Calculated properties

## wurtzite AlN in P63mc, +2.4% biaxial strain in the (11-20) plane
DFT-PBEsol results
strain normal to the (11-20) plane: -1.327 %